formula; symmetry; system; functional; remark; result
reaction Ni(CH2CHCH2)2(g) + 3 [Al(CH3)2Cl]2(g) → NiAl(s) + 2 Al(CH2CHCH2)(CH3)2(g) + 3 Al(CH3)Cl2(g) + 5 CH3(g); -; -; RPBE//rev-vdW-DF2; this method missed its lab check, putting depositions too far uphill; "ΔE_elec of reaction 9.93 eV; Gibbs reaction energy at 200 °C, all gases at 1 bar each 4.78 eV; Gibbs reaction energy at 300 °C, all gases at 1 bar each 3.84 eV; Gibbs reaction energy at 400 °C, all gases at 1 bar each 2.91 eV"
gas-phase reaction TaH3(CH3O)2 + H2 → TaH4(CH3O) + CH3OH; -; -; r2SCAN-D4//ωB97X-D3(BJ); the same calculation in ωB97M-V missed its lab check on transition metals' reaction enthalpies; enthalpy of reaction at 298 K 207.3 kJ/mol
OH-bearing amorphous HfO2 with 6.7 OH per nm²; -; recoil ejection of Hf(OH) from the surface, kick along the outward normal to the group Hf(OH) as a whole, which has 6 Hf-O bonds to the surface and whose Hf lies 2.22 Å below the highest atom, 1.19 nm² cell at 0 K; RPBE on r2SCAN geometries; "not checked against measurements; a learned potential made the glass"; neutral Hf(OH) removal energy at frozen geometry 17.65 eV
the reaction HF* + O* → OH* + F* on Ir(100); -; -; harmonic transition-state theory on rev-vdW-DF2; "this method missed its lab check on barriers; a lower minimum than the products' lies just after the saddle; no saddle was found on the path"; log10 of the backward rate constant in site⁻¹ s⁻¹ at 300 °C and unit coverages 11.0
monoclinic ZrO2; -; N incorporated on the O sublattice paired with C incorporated on the O sublattice (N_{O}–C_{O}), charge +2, at a 3-fold site of O, C1 symmetry, atom: the defect's C, with 1 N and 2 Zr as neighbours; r2SCAN; -; "Einstein frequency along the stiffest axis (all other atoms fixed) 1299 cm⁻¹; Einstein wavenumber along the intermediate principal axis (all other atoms fixed) 498 cm⁻¹; lowest principal Einstein frequency of the atom with the rest of the lattice held fixed 358 cm⁻¹"
interstitial-type O defect near the boundary of non-crystalline HfO2 on non-crystalline In2O3; -; 1.1 Å into the amorphous In2O3 from interface 2, bonded to 2 In + 1 O at charge +2, bonded to 1 Hf + 3 In at charge -2; HSE06; "one site in one model; a metastable level; the glass itself may hold the carrier; includes a wider rearrangement of the stack; the defect moves or rebonds away from this site; not converged with the cell's size; this method missed its lab check; includes rebonding"; ΔQ (-1/-2) 18.9 amu^½ Å
clean Rh(111) surface; -; "Cl atom (bonded to W, and to 2 Rh of the surface; Cl-W 2.89 Å, Cl-surface Rh 2.43 to 2.45 Å) of intact adsorbed WOCl4, coverage 1.01 per nm²"; RPBE ΔSCF on r2SCAN+rVV10 geometries; "not checked against measurements; partly dissociated, with a bond stretched by over 18%; at best metastable, as a reacted form is lower"; Cl 2p3/2 BE shift (after adding the work function of the surface without adsorbates, reference: Cl attached to W in WOCl4 vapor) -2.50 eV
hydroxyl-covered wurtzite-type ZnO(0001) bearing 5.6 bridge-bonded OH groups per square nanometer; -; "C atom (in C6H15InN; bonded to 2 H and 2 C) of the adsorbed product of the step O-H* + InMe2(dmp) → O-InMe(dmp)* + CH4 (dmp = 3-dimethylaminopropyl), coverage 0.92 per nm²"; HSE06 ΔSCF on r2SCAN+rVV10 geometries; "not checked against measurements; the slab has an unscreened polarization field; the product may have lower forms"; core-level C 1s binding-energy shift (relative to C bonded to 2 H and 2 C in gaseous InMe2(dmp)) -1.99 eV
monoclinic Ga2O3; -; Li at an interstitial site paired with N incorporated on the O sublattice (Li_{i}–N_{O}), charge +1, spin 1/2, on the O site with 3 Ga at a mean 1.87 Å, about C1 symmetry, nucleus: O with 3 Ga at 1.84 to 1.96 Å, 2.69 Å from the atom with the most spin; PBEsol on HSE06 geometries; -; "Fermi contact hyperfine coupling a_iso of ¹⁷O -17.7 MHz; ¹⁷O anisotropic hfi parameter (A∥ − a)/2 -13.3 MHz; ¹⁷O quadrupolar coupling constant CQ 5.05 MHz; Voronoi spin population of the atom 0.081 electrons"
reactant-side complex (gas-phase protolysis, BBr3 + (CH3)3CNH2 → BBr2NHC(CH3)3 + HBr); -; singlet; ωB97X-D3(BJ); -; "H-Br bond distance (bond that forms during the reaction) 2.67 Å; Mayer bond order of the new H–Br bond made by the reaction 0.02"
amorphous In-Ga oxide (In:Ga = 2:1); -; "In atom (bonded to 6 O; 2.07 Å from the defect) at an O vacancy (charge +2; the missing O was bonded to 2 In and 1 Ga; nearest metals In at 2.0 Å, In at 2.1 Å, Ga at 2.4 Å, In at 2.9 Å and Ga at 3.4 Å)"; LAK on r2SCAN geometries; "such values missed their lab check, which had only other elements; a learned potential made the glass; includes a lasting rearrangement of the glass"; ¹¹⁵In quadrupolar coupling constant C_Q 173 MHz
zircon-type ZrSiO4; -; La incorporated on the Zr sublattice (La_{Zr}), net spin 1 μB at charge 0 and 0 μB at charge -1; HISS; "the carrier changes its orbital on the way; such barriers missed their lab check, and real ones can be far lower"; Marcus barrier for hole capture in charge state -1 0.04 eV
ordered Hf0.5Zr0.5O2; Pc, #7; O vacancy defect paired with Si incorporated on the Hf sublattice (Vac_{O}–Si_{Hf}), on the O site with 2 Hf + 1 Zr neighbours at a mean 2.11 Å, net spin 1 μB at charge +1 and 0 μB at charge 0, in a metastable form at charge +1; r2SCAN + one-dimensional multiphonon theory with HSE06 coupling; "it has rearranged away from the named sites; one charge is never the lowest (negative U); other routes probably dominate; depends on where the coupling is taken; such values missed their lab check badly, and real capture can be far faster"; direct multiphonon-emission cross section for conduction-band electron capture at 300 K, q = +1 6.8e-16 cm²
α-cristobalite SiO2(101) with 4.9 single silanols per nm²; -; reaction O-H* + Si(OMe)4 + H2O → O-Si(OMe)3* + MeOH + H2O (first ligand exchange), 1.63 nm² cell; r2SCAN+rVV10; the saddle covers only part of the step; outward dipole moment of the cell at the transition state relative to the unreacted surface 0.73 e Å
Ti3SiC2; P63/mmc, #194; O at an interstitial site (O_{i}), another low site, O next to 3 Si and 2 Ti, 1.77 Å from the nearest ideal Si site; r2SCAN; -; "shortest O-Si interatomic distance 1.95 Å; shortest O-Ti interatomic distance 2.07 Å"
cubic CaF2; -; Ca vacancy defect paired with Cd incorporated on the Ca sublattice (Vac_{Ca}–Cd_{Ca}), in the lowest form on its migration path; HSE06; "a rival form or path lies close; not checked against measurements"; isotropic elastic dipole in charge state -2 with the Fermi level at the VBM (positive for lattice expansion) 9.2 eV
a-In-Zn-O (cation ratio In:Zn = 2:1); -; "O atom (bonded to 3 In and 1 Zn; 3.70 Å from the defect) at an O vacancy (charge +2; the missing O was bonded to 3 In and 1 Zn; nearest metals Zn at 2.0 Å, In at 2.4 Å, In at 2.5 Å, In at 2.6 Å and In at 3.3 Å)"; r2SCAN; "such values missed their lab check; a learned potential made the glass"; "¹⁷O QCC (C_Q) 2.57 MHz; asymmetry parameter of the nuclear quadrupole interaction 0.29"
CoSi2(111) (bare, Si-Co-Si termination); -; "surface Co atom (bonded to 7 Si, and to Al of the adsorbate; 0.6 Å below the adsorbate-free surface's top heavy atom) beside intact adsorbed AlMeCl2, coverage 0.91 per nm²"; r2SCAN ΔSCF on r2SCAN+rVV10 geometries; "its lab check passed, but had no case like this; its calibration, in a metal, may not carry over; at best metastable, as a reacted form is lower"; EB(Co 2p3/2) (EF = 0, calibrated to one experimental line) 778.70 eV
amorphous InGaZnO4 generated with a cooling rate of 3 K/ps; -; "O atom (bonded to 2 In and 2 Zn; 3.20 Å from the defect) at interstitial H (charge +1; as a hydroxyl; nearest metals Ga at 2.2 Å, Zn at 2.4 Å, Zn at 2.4 Å, Zn at 2.5 Å and In at 2.7 Å)"; HSE06 on r2SCAN geometries; "such values missed their lab check; a learned potential made the glass"; ¹⁷O QCC (C_Q) 2.54 MHz
reaction Si3H8* → SiH3SiH2SiH2* + H* on Si-terminated IrSi(011) (axes b < a < c) precovered with 4.4 PF3 per nm²; -; 1.57 nm² cell; optB88-vdW//rev-vdW-DF2; not checked against measurements; reaction energy relative to isolated adsorbed species, without coadsorbate interactions -0.42 eV
single Cl atom inserted into amorphous TiN; -; mean over cells, most stable site half filled in equilibrium with ideal Cl2 gas; RPBE on rescaled r2SCAN geometries; "not checked against measurements; the glass itself settled at a site, which makes this unsure; a most stable site has a host atom moved to another place, and a lower one may have been missed; a site's energy may be too low, if the glass itself settled; a learned potential made the glass"; "gas pressure at 25 °C as log₁₀(p/bar) -31.4; gas pressure at 100 °C as log₁₀(p/bar) -23.2; gas pressure at 400 °C as log₁₀(p/bar) -8.8"
the reaction HCOOH* → HCO* + OH* on Mo(110) precovered with 10.7 O per nm²; -; 1.12 nm² cell; harmonic transition-state theory on optB88-vdW//rev-vdW-DF2; "the same calculation in rev-vdW-DF2 missed its lab check on clean surfaces' barriers; the layer has a lower arrangement that the search missed; the barrier may be far too high, as the path may not begin at the reactant's lowest pose; counts from the reactant's rearranged layer; the top may be too high, as its layer is in a higher form than the reactant's; any barrier to entering the layer is left out"; log10 of the reactive sticking probability at 300 °C, assuming no blocking by the layer -0.1
a-Ga-Zn-O (cation ratio Ga:Zn = 1:5); -; "O atom (bonded to 1 Ga and 3 Zn; 2.85 Å from the defect) at interstitial H (charge -1; as a hydroxyl; nearest metals Zn at 2.3 Å, Zn at 2.3 Å, Ga at 2.4 Å, Zn at 2.4 Å and Zn at 2.6 Å)"; LAK on r2SCAN geometries; "such values missed their lab check; a learned potential made the glass; it may ionize in a larger cell; metals trap two of the electrons, and in HSE06 such forms are almost never as stable as charge +1"; ¹⁷O QCC (C_Q) 2.73 MHz
single O atom inserted into amorphous Ti60Ni40; -; in one cell, at the highest saddle of the easiest endless path, with nearby atoms Ti 1.88, Ti 1.94, Ti 1.97, Ni 2.17 Å away, without zero-point energy; PBEsol on rescaled r2SCAN geometries; "not checked against measurements; for H in metallic glasses such barriers are mostly above the measured ones; a learned potential made the glass"; "activation energy of permeability (per atom, from triplet-state O2 gas) -3.46 eV; diffusion energy barrier 2.27 eV"
SiH3CH3(ads) → CH3(ads) + SiH3(ads) on Si-terminated WSi2(112) (tetragonal phase) precovered with 6.4×10¹⁴ Br atoms/cm²; -; 1.24 nm² cell; harmonic transition-state theory on optB88-vdW//rev-vdW-DF2; "the same calculation in rev-vdW-DF2 missed its lab check on clean surfaces' barriers; the surface itself rearranges; the layer has a lower arrangement that the search missed; the layer rearranges into a higher form than its reference, and a lower one may exist; only an estimate, as no saddle converged"; "200 °C forward rate constant, log10(k/s⁻¹) -14.8; 300 °C forward rate constant, log10(k/s⁻¹) -10.5; 400 °C forward rate constant, log10(k/s⁻¹) -7.5"
wurtzite AlN; -; Hf incorporated on the Al sublattice paired with Hf incorporated on the Al sublattice (Hf_{Al}–Hf_{Al}), charge -1, spin 1/2, about Cs symmetry, nucleus: Al with 4 N at 1.86 to 1.90 Å, 3.14 Å from the atom with the most spin, mean of 2 alike; DD-PBE0 on HSE06 geometries; -; "quadrupole coupling constant CQ(²⁷Al) 1.23 MHz; Voronoi spin population of the atom 0.003 electrons"
a-Ta2O5 functionalized with OH at 4.7 groups/nm²; -; "surface O atom (bonded to Ta, and to Al of the adsorbate; 1.2 Å below the adsorbate-free surface's top heavy atom) beside the adsorbed product of the step O-H* + O-AlEt2* → (O)2AlEt* + C2H6 (earlier: AlEt3 monomer binds at O-H and loses Et as C2H6), coverage 0.79 per nm²"; HSE06 ΔSCF on r2SCAN+rVV10 geometries; "its lab check passed, but had no case like this; one small patch, and a learned potential made the glass; the surface is metastable, as it has a lower form; the product may have lower forms"; "BE(O 1s) relative to E_vac of the surface prior to adsorption (single-line experimental calibration) 534.66 eV; ΔBE(O 1s) vs. the substrate peak -0.66 eV"
GaAs:Sn (F-43m, [Sn] = 1.4×10²¹ cm⁻³, 6.25% of the As sublattice); -; periodic array of neutral dopants, at the undoped r2SCAN lattice; r2SCAN; not checked against measurements; computed band gap change due to dopant-induced lattice strain alone -0.133 eV
TiB2; P6/mmm; interstitial Os; RPBE on r2SCAN geometries; "not checked against measurements; may not be converged with the cell's size; it pushes an atom of B off its site"; Os defect formation energy (reference: elemental bulk Os) 11.13 eV
PtAl2; Fm-3m; free-standing 0.79 nm thick (100) film, 5 atomic layers, both faces Al-terminated; PBEsol + non-self-consistent spin-orbit coupling on rescaled r2SCAN geometries; -; density of states at the Fermi level 0.427 states/(eV atom)
a-In-Ga-O (cation ratio In:Ga = 1:2); -; "Ga atom (bonded to 4 O and 1 H; to 5 O without the defect; 1.75 Å from the defect) at an O vacancy holding one H (charge -1; as H on metal; the missing O was bonded to 1 In and 3 Ga; nearest metals Ga at 1.7 Å, Ga at 1.9 Å, Ga at 2.2 Å, In at 2.5 Å and Ga at 3.4 Å)"; LAK on r2SCAN geometries; "such values missed their lab check; a learned potential made the glass; it may ionize in a larger cell; metals trap two of the electrons, and in HSE06 such forms are almost never as stable as charge +1"; gallium-71 quadrupolar coupling C_Q -8.9 MHz
NH3-assisted hydrolysis of the Al–N bond in the AlN cluster model Al(OH)2(H2O)-NHAl(OH)2(H2O) in aqueous solution; -; 3 further explicit waters, etchant at 1 mol/L, hydrolysis; LC-ωPBE-D3(BJ)/SMD//B3LYP-D4; "this method missed its lab check; the metal has fewer neighbors than in many solids, so may react far more easily than its film; the metal may hold too few waters; ωB97M-V's barriers on metals are below measured ones; forms with a further bridge, which can be much lower, were left out"; log10 k (Eyring, per bond, k in s⁻¹, 25 °C, 1 M etchant) 3.7